{"formula": "MgSb2Te4", "sg": "R-3m", "xc": "the RPA on the rivals' mixture (on r2SCAN's orbitals)", "E_RPA(compound) − E_RPA(competing phases) [meV/atom]": 21}